{"formula": "the gas-phase ion-pair formation e⁻ + Mo(C2H4)(CO)4 → Mo(C2H4)(CO)3⁻ + CO⁺ + e⁻", "xc": "B2GP-PLYP-D3(BJ)//ωB97X-D3(BJ)", "remark": "not checked against measurements", "thermochemical threshold at 0 K [eV]": 14.12}
{"formula": "monoclinic ZrO2", "case": "complex of a substitutional fluorine impurity at the oxygen site and a hydrogen interstitial, charge 0, at a 3-fold site of O, C1 symmetry, local vibrational mode: the highest of 3", "xc": "r²SCAN", "vibrational frequency in the harmonic approximation [cm-1]": 1378, "ω_harm (72-site cell, 1 k-point) [cm-1]": 1361, "harmonic wavenumber with deuterium substituted for the hydrogen atom of the defect [cm-1]": 991}
{"formula": "zinc-blende SiGe", "sg": "F-43m", "case": "Hg on Si's site, an ordered alloy, net spin 2 μB at charge 0 and 1 μB at charge -1", "xc": "r²SCAN", "remark": "the spin is unsure; such values missed their lab check", "reorganization energy in charge state 0, from the optimized geometry of charge state -1 [eV]": 0.04, "S (q = 0, from the q = -1 geometry)": 2.7, "ħΩ (charge 0, 0/-1 configuration coordinate) [meV]": 15, "reorganization energy in charge state -1, from the optimized geometry of charge state 0 [eV]": 0.05, "S (q = -1, from the q = 0 geometry)": 2.7, "ħΩ (charge -1, 0/-1 configuration coordinate) [meV]": 17}
{"formula": "Rh2Si", "sg": "Pnma, orthorhombic", "case": "silicon self-interstitial, Si-Si dumbbell interstitial at an Si site, most stable configuration found", "xc": "PBEsol + dilute-defect thermodynamics", "remark": "not checked against measurements", "effective defect formation energy E_f,eff from the local Arrhenius slope of concentration at 300 °C, stoichiometric compound [eV]": 4.18, "effective formation energy at 300 °C with 0.2 at.% excess Rh [eV]": 5.21, "effective formation energy at 300 °C with 0.2 at.% excess Si [eV]": 2.44}
{"formula": "MoBr3 adsorbate on Mo3Si(110), Si-terminated", "xc": "rev-vdW-DF2", "remark": "this method missed its lab check on binding energies", "Gibbs free energy change on adsorption (harmonic) at 200 °C and 10 Pa [eV]": -3.16, "Gibbs free energy change on adsorption (harmonic) at 300 °C and 10 Pa [eV]": -2.86, "Gibbs free energy change on adsorption (harmonic) at 400 °C and 10 Pa [eV]": -2.58}
{"formula": "non-crystalline Ta2O5 with 4.7 surface OH groups per square nanometer", "case": "Mo(C6H6)2 adsorbed, lateral cell area: 1.27 nm²", "xc": "transition-state theory on r²SCAN+rVV10", "remark": "not checked against measurements; a structure isn't fully relaxed; one patch of a glass that a learned potential made; the slab has a lower form", "Ea(molecular desorption, 250 °C) in the Arrhenius rate law [eV]": 1.06, "base-10 logarithm of the Arrhenius A factor for non-dissociative desorption in s⁻¹ at 250 °C": 16.9, "decadic logarithm of the molecular desorption rate constant in s⁻¹ at 150 °C": 4.2, "decadic logarithm of the molecular desorption rate constant in s⁻¹ at 250 °C": 6.6, "decadic logarithm of the molecular desorption rate constant in s⁻¹ at 350 °C": 8.2, "decadic logarithm of the molecular desorption rate constant in s⁻¹ at 450 °C": 9.4}
{"formula": "SnF3(OH)²⁻ (aq)", "case": "seesaw, S = 0", "xc": "B3LYP-D4/C-PCM with 12 explicit outer waters", "mean length of the Sn–F bonds [Å]": 2.267, "mean bond length ⟨Sn–OH⟩ [Å]": 2.122, "count of donated hydrogen bonds to outer-sphere water": 1, "count of accepted hydrogen bonds from outer-sphere water": 8}
{"formula": "dissociation of adsorbed cyclo[C(CHC)CHCCHCHCH] into cyclo[C(CHC)CCCHCHCH]* and H* on Ru(10-11)", "xc": "optB88-vdW//rev-vdW-DF2", "remark": "the same calculation in rev-vdW-DF2 missed its lab check", "activation energy from the adsorbed reactant [eV]": 0.65}
{"formula": "gaseous TaCl2(NH2)", "case": "name: amidodichlorotantalum", "xc": "ωB97M-V without VV10//ωB97X-D3(BJ)", "remark": "a ground state's spin is unsure; spin-contaminated", "permanent electric dipole moment [D]": 2.53}
{"formula": "SiO2 on Si(001) (model 2)", "case": "Si dangling bond (backed by three Si, a centre of the Pb family) near the interface, 1.2 Å into the Si from interface 2, total charge 0, reaction: Si• + H2 → Si-H + H", "xc": "HISS + transition-state theory with a kT/h prefactor", "remark": "one path at one site in one model; the released atom ends up bonded, not free; the same calculation in HSE06 missed its lab check", "lg(kf/s⁻¹), ZPE-corrected, at 125 °C": 6.0, "lg(kf/s⁻¹), ZPE-corrected, at 400 °C": 9.1, "log10 of the backward rate constant in s⁻¹, including ZPE correction, at 125 °C": 4.5, "log10 of the backward rate constant in s⁻¹, including ZPE correction, at 400 °C": 8.2}
{"formula": "NbP", "sg": "I4_1md, tetragonal", "case": "free-standing [100] nanowire (d = 1.21 nm), modeled as a periodic Nb12P12 cell of 24 atoms", "xc": "PBEsol on rescaled r²SCAN geometries", "remark": "not checked against measurements", "E − E_bulk per atom at 0 K [eV/atom]": 0.846, "energy relative to bulk, normalised to the nominal surface area (T = 0 K) [J/m²]": 2.60}
{"formula": "amorphous Al2O3/monolayer WSe2 stack", "case": "O atom (bonded to 2 Al at 1.69 to 1.72 Å with an angle of 117°; 1.7 Å into the amorphous Al2O3 from the interface) in a stack", "xc": "r²SCAN ΔSCF on HSE06+D3(BJ) geometries", "remark": "atoms' shifts narrowly missed their lab check; one small model of the interface", "core-level shift (CLS) of O 1s from its mean binding energy at interior sites of the amorphous Al2O3 [eV]": -1.79}
{"formula": "a single W adatom on W(110) with Ti in a quarter of its top layer", "xc": "r²SCAN+rVV10", "remark": "the added element's arrangement is assumed", "nearest-neighbor W distance at the lowest-energy site [Å]": 2.46, "height h at the preferred adsorption site, above the top atom of the clean surface [Å]": 1.72, "Bader charge at the preferred adsorption site [e]": -0.32, "absolute value of the Hirshfeld-projected spin moment on the adatom, most stable site [μ_B]": 0.00}
{"formula": "NbSi2", "sg": "P6_222, hexagonal", "case": "Nb randomly substituted for Si, Si-site fraction 5%, overall site fraction 3.2/100", "xc": "LDA on PBEsol geometries", "electronic density of states at the Fermi energy, N(EF) [states/(eV atom)]": 0.41}
{"formula": "solid Zr2(C6H15NSi)2(NMe2)4 (C6H15NSi has SMILES CC(C)(C)[Si](C)(C)[N-2])", "case": "molecular crystal, SG P21/c, 2 f.u./primitive cell", "xc": "rev-vdW-DF2", "remark": "this method missed its lab check on differences between like compounds; melting and decomposition are ignored; this method overstates metal-organics' vapor pressures, on average over tenfold; a very soft mode may overstate the entropy and pressure; this functional's sublimation energies depend on the pseudopotentials", "log10 of the vapor pressure in Pa at 25 °C": -6.2, "log10 of the vapor pressure in Pa at 100 °C": -0.9, "log10 of the vapor pressure in Pa at 150 °C": 1.6, "log10 of the vapor pressure in Pa at 200 °C": 3.5, "sublimation point at 1 Torr [K]": 436}
{"formula": "freestanding (001)-oriented HfO2 thin film 6 cation layers thick, cut from the ferroelectric orthorhombic Pca2_1 phase", "case": "c is the polar axis, positive surface N-doped and negative surface F-doped, each on 1 of its O sites per 26 Å² cell", "xc": "r²SCAN+rVV10", "remark": "not checked against measurements", "average bond length in cation layer 1 from the positive polar surface [Å]": 2.043, "average bond length in cation layer 2 from the positive polar surface [Å]": 2.128, "average bond length in cation layer 3 from the positive polar surface [Å]": 2.132, "average bond length in cation layer 4 from the positive polar surface [Å]": 2.132, "average bond length in cation layer 5 from the positive polar surface [Å]": 2.133, "average bond length in cation layer 6 from the positive polar surface [Å]": 2.086}
{"formula": "chlorine substituting for oxygen in amorphous indium gallium zinc oxide (In:Ga:Zn = 1:3:2)", "case": "O site with bonds of 1.79 Å to Ga, 1.94 and 2.10 Å to Zn and 2.41 Å to In before substitution", "xc": "HSE06 (relaxed in HSE06)", "remark": "a learned potential made the glass; not checked against measurements; one site in one model", "ΔE for filling V_O with ½Cl2 (q = 0 → +1, EF = E_CBM, negative if favorable) [eV]": -0.23, "ΔE for filling V_O with ½Cl2 (q = +2 → +1, EF = E_CBM, negative if favorable) [eV]": -1.92}
{"formula": "gaseous HfCl3(NHMe)", "case": "name: trichloro(methylamido)hafnium", "xc": "ωB97M-V without VV10//ωB97X-D3(BJ)", "permanent electric dipole moment [D]": 3.02}
{"formula": "bare TiN(100) surface", "case": "reaction Ru(PhEt)(Et-chd) → Ru(PhEt)* + Et-chd* (Ru(PhEt)(Et-chd) = (1-ethyl-1,4-cyclohexadiene)(ethylbenzene)ruthenium) at a full inhibitor layer of ethanol (bound by EtOH → C2H5O* + ½ H2; 6.7 per nm²), lateral cell area: 1.78 nm²", "xc": "r²SCAN+rVV10", "remark": "not checked against measurements; a surface atom is drawn up, over an unknown barrier; from a constrained structure, not a true saddle; its electronic state is in doubt", "activation barrier from the adsorbed state [eV]": 6.34}
{"formula": "reaction Mo((CH3)3CNH)(NH3)* → Mo((CH3)3CNH)(NH2)* + H* on Mo/N-terminated β-Mo2N(001)", "xc": "harmonic transition-state theory on optB88-vdW//rev-vdW-DF2", "remark": "the same calculation in rev-vdW-DF2 missed its lab check on barriers; the program warned about an electronic state", "base-10 logarithm of the forward reaction rate constant in s⁻¹ at 200 °C": 7.8, "base-10 logarithm of the forward reaction rate constant in s⁻¹ at 300 °C": 8.6, "base-10 logarithm of the forward reaction rate constant in s⁻¹ at 400 °C": 9.2, "log10 of the reverse rate constant in s⁻¹ at 300 °C, per site at unit coverages": -1.9}
{"formula": "gas-phase reaction HfF(OMe)3 → HfF(OMe)2 + OMe", "xc": "PBE0-D3(BJ)", "remark": "not checked against measurements", "BDE at 298 K [kJ/mol]": 469.1, "ΔS of reaction at T = 298 K and p = 1 bar [J/(mol K)]": 192}
{"formula": "seventh intermediate in the aqueous cleavage of the Si-N bond of Si(NHSiH3)F2-NHSiH3 (a cluster model of silicon nitride) by water (helped by H3PO4)", "case": "3 further explicit waters, etchant at 1 mol/L, associative path; at this point: adduct", "xc": "B3LYP-D4/C-PCM", "interatomic distance r(Si-N) for the bond to the departing group [Å]": 1.988, "new Si–O bond length [Å]": 1.675, "angle between the newly bound group and the leaving group at the reaction center [degrees]": 87}
{"formula": "Ta(NH3)Cl3_ads → Ta(HCl)(NH2)Cl2_ads on TaN(10-11) (ε phase, N surface termination)", "xc": "RPBE//rev-vdW-DF2", "remark": "this method puts whole depositions too far uphill", "reaction energy with each species adsorbed separately [eV]": 1.27}
{"formula": "the aqueous reaction SiF2(NH2)2 + H3PO4 → NH3 + SiF2(NH2)(OP(O)(OH)2)", "case": "undissociated molecules at 1 mol/L in pure water, no explicit solvent", "xc": "ωB97M-V/C-PCM//B3LYP-D4", "remark": "checked against only a few measurements", "G(products) − G(reactants) at 25 °C [kJ/mol]": -29.1}
{"formula": "pristine Cu(111)", "case": "reaction [C6H6N]* + RuCp2 → C5H5* + [C6H6N]Ru(C5H5) (RuCp2 = bis(cyclopentadienyl)ruthenium) at a full inhibitor layer of aniline (bound by aniline → C6H6N* + ½ H2; 5.4 per nm²), lateral cell area: 1.48 nm²", "xc": "r²SCAN+rVV10", "remark": "not checked against measurements; a surface atom is drawn up, over an unknown barrier", "ΔEr for non-interacting reactants going to non-interacting products [eV]": 3.81}
{"formula": "gas-phase dissociative ionization e⁻ + Ge(vinyl)4 → Ge(vinyl)3 + C2H3⁺ + 2 e⁻", "xc": "ωB97M-V//ωB97X-D3(BJ)", "remark": "not checked against measurements", "thermochemical threshold at 0 K [eV]": 12.12}
{"formula": "rutile-phase TiO2 containing 1 Al in place of Ti and 1 F in place of O per 8 formula units", "case": "pseudomorphic (101) film on IrO2, lowest-energy arrangement identified, space group P1, parent rutile axes, single-domain constant-strain response at 0 K", "xc": "LDA", "remark": "the same calculation in r2SCAN+rVV10 missed its lab check; for one orientation of the dopants; undoped rutile TiO2 comes out much too soft", "out-of-plane differential permittivity averaged over fields from −1 to +1 MV/cm": 96.1, "polarisation response to a 1 MV/cm field normal to the film, in the less polarisable sense [μC cm⁻²]": 8.20, "stored energy density U (E = 1 MV/cm, out of plane, stiffer polarity) [J/cm³]": 4.02}
{"formula": "anatase TiO2", "case": "substitutional iron impurity at the titanium site, charge 0, spin 2, about D2d symmetry, nucleus: O with 1 Fe at 1.83 Å and 2 Ti at 2.01 Å, 1.83 Å from the atom with the most spin, mean of 2 alike", "xc": "HSE", "isotropic ¹⁷O HFCC [MHz]": -4.80, "¹⁷O axial hyperfine parameter b with A∥ = a + 2b [MHz]": 5.39, "¹⁷O quadrupole coupling constant [MHz]": -4.81, "asymmetry parameter η": 0.57, "∫(ρ↑ − ρ↓) dV over the atom's Voronoi cell [electrons]": -0.002, "s-orbital spin population in the atom's PAW sphere [electrons]": 0.002}
{"formula": "CHNH2(ads) → NH2(ads) + CH(ads) on Si-terminated t-MoSi2(112)", "xc": "RPBE//rev-vdW-DF2", "remark": "not checked against measurements; the surface itself rearranges", "reaction energy with each species adsorbed separately [eV]": -1.41}
{"formula": "gaseous MoBr3", "case": "name: molybdenum tribromide", "xc": "ωB97X-D3(BJ)", "zero point energy (ZPE) [eV]": 0.069}
{"formula": "the gas-phase protolysis TiI4 + (CH3)3CNH2 → Ti((CH3)3CNH)I3 + HI", "xc": "transition-state theory with Eckart tunneling on ωB97M-V//ωB97X-D3(BJ)", "remark": "this method missed its lab check on rates", "log10 k at 100 °C (high-pressure limit, k in cm³ molecule⁻¹ s⁻¹)": -21.1, "log10 k at 200 °C (high-pressure limit, k in cm³ molecule⁻¹ s⁻¹)": -19.8, "log10 k at 300 °C (high-pressure limit, k in cm³ molecule⁻¹ s⁻¹)": -19.0, "log10 k at 400 °C (high-pressure limit, k in cm³ molecule⁻¹ s⁻¹)": -18.3}
{"formula": "amorphous In-Zn-O with In:Zn = 5:1", "case": "O atom (bonded to 4 In; to 3 In without the defect; 2.73 Å from the defect) at an O vacancy (charge 0; the missing O was bonded to 4 In; nearest metals In at 1.8 Å, In at 2.0 Å, In at 2.8 Å, In at 2.8 Å and In at 3.7 Å)", "xc": "r²SCAN", "remark": "not checked against measurements; a learned potential made the glass; the structure isn't a minimum in HSE06; it may ionize in a larger cell; includes a lasting rearrangement of the glass; with the core hole its sign may differ", "initial-state ΔBE(O 1s) vs. the O mean in the defect-free film [eV]": -0.43, "initial-state O 1s core-level shift (CLS) from the same atom's binding energy in the pristine structure [eV]": 0.03}